Task: estimate the r²SCAN result for HfCo2Zn (space group P4/mmm, No. 123).
Answer: magnitude of the Co spin magnetic moment with spin-orbit coupling 1.28 μ_B

Task: estimate the r²SCAN+U result for CoTaWO6 (space group P42nm, No. 102).
Answer: magnitude of the Co spin magnetic moment with spin-orbit coupling 2.59 μ_B and magnitude of the W spin magnetic moment with spin-orbit coupling 0.43 μ_B

Q: What does r²SCAN+rVV10 give for K3CeSb2Te6 (space group C2/m)?
A: The magnitude of the Ce spin magnetic moment with spin-orbit coupling is 1.01 μ_B and the total m_s (with SOC) is 0.99 μB per formula unit.

Task: estimate the r²SCAN+U result for Li4Co3Sn3Sb2O16 (space group Cm).
Answer: magnitude of the Co spin magnetic moment with spin-orbit coupling 2.56 μ_B

Q: What does r²SCAN+U give for BiFe2GaO6 (space group C2/c, No. 15)?
A: The magnitude of the Fe spin magnetic moment with spin-orbit coupling is 3.82 μ_B.

Task: estimate the r²SCAN result for Sc2Co2Sn (space group Cmmm, No. 65).
Answer: magnitude of the Sc spin magnetic moment with spin-orbit coupling 0.20 μ_B, magnitude of the Co spin magnetic moment with spin-orbit coupling 1.33 μ_B and total m_s (with SOC) 1.78 μB per formula unit

Task: estimate the r²SCAN+rVV10 result for CsPuSnCl6 (space group C2, No. 5).
Answer: magnitude of the Pu spin magnetic moment with spin-orbit coupling 4.53 μ_B and total m_s (with SOC) 4.86 μB per formula unit

Q: What does r²SCAN+U+rVV10 give for Tl3Mn2GeCl9 (space group P-3m1, No. 164)?
A: The magnitude of the Mn spin magnetic moment with spin-orbit coupling is 4.42 μ_B.

Task: estimate the r²SCAN+U result for Ac2ZnCoO6 (space group R-3, No. 148).
Answer: magnitude of the Co spin magnetic moment with spin-orbit coupling 1.09 μ_B

Task: estimate the r²SCAN result for L21 Co2TaGa.
Answer: magnitude of the Co spin magnetic moment with spin-orbit coupling 1.16 μ_B and total m_s (with SOC) 2.00 μB per formula unit

Q: What does r²SCAN give for Mn2HfAl (space group Fm-3m, No. 225)?
A: The magnitude of the Mn spin magnetic moment with spin-orbit coupling is 3.16 μ_B, the magnitude of the Hf spin magnetic moment with spin-orbit coupling is 0.46 μ_B and the total m_s (with SOC) is 5.40 μB per formula unit.

Task: estimate the r²SCAN result for BaLa2IrO6(O2) (space group P2/m, No. 10).
Answer: magnitude of the Ir spin magnetic moment with spin-orbit coupling 1.00 μ_B

Q: What does r²SCAN give for K2UTe3O12 (space group R-3m)?
A: The magnitude of the U spin magnetic moment with spin-orbit coupling is 0.87 μ_B.

Q: What does r²SCAN+rVV10 give for Fr4PuO5 (space group I4, No. 79)?
A: The magnitude of the Pu spin magnetic moment with spin-orbit coupling is 1.66 μ_B.

Task: estimate the r²SCAN+rVV10 result for Rb2CrU2S6 (space group C2/m, No. 12).
Answer: magnitude of the Cr spin magnetic moment with spin-orbit coupling 3.36 μ_B, magnitude of the U spin magnetic moment with spin-orbit coupling 1.86 μ_B and total m_s (with SOC) 7.77 μB per formula unit

Task: estimate the r²SCAN+rVV10 result for Cs3ScPu2Se6 (space group C2/m, No. 12).
Answer: magnitude of the Pu spin magnetic moment with spin-orbit coupling 4.64 μ_B and total m_s (with SOC) 9.70 μB per formula unit

Q: What does r²SCAN give for Tl-2212 (Tl2Ba2CaCu2O8)?
A: The magnitude of the Cu spin magnetic moment with spin-orbit coupling is 0.43 μ_B.

Q: What does r²SCAN give for Co2Rh5Ir3 (space group C2/m, No. 12)?
A: The magnitude of the Co spin magnetic moment with spin-orbit coupling is 2.09 μ_B.

Q: What does r²SCAN give for MoPt6Ag (space group P4/mmm)?
A: The magnitude of the Mo spin magnetic moment with spin-orbit coupling is 0.19 μ_B.

Q: What does r²SCAN give for RaCmF5 (space group C2/c, No. 15)?
A: The Cm spin moment magnitude (with SOC) is 6.27 μ_B.

Q: What does r²SCAN give for PuZrN2Te (space group P21/m, No. 11)?
A: The magnitude of the Pu spin magnetic moment with spin-orbit coupling is 3.47 μ_B, the magnitude of the N spin magnetic moment with spin-orbit coupling is 0.09 μ_B and the total m_s (with SOC) is 3.85 μB per formula unit.

Q: What does r²SCAN give for SrUS3 (space group Pnma, No. 62)?
A: The magnitude of the U spin magnetic moment with spin-orbit coupling is 1.80 μ_B and the total m_s (with SOC) is 1.89 μB per formula unit.

Q: What does r²SCAN give for Ti4Co3Ir (space group R-3m, No. 166)?
A: The magnitude of the Ti spin magnetic moment with spin-orbit coupling is 0.11 μ_B, the magnitude of the Co spin magnetic moment with spin-orbit coupling is 1.51 μ_B, the magnitude of the Ir spin magnetic moment with spin-orbit coupling is 0.15 μ_B and the total m_s (with SOC) is 3.56 μB per formula unit.

Task: estimate the r²SCAN result for Co4Ir3 (space group I4/mmm, No. 139).
Answer: magnitude of the Co spin magnetic moment with spin-orbit coupling 2.10 μ_B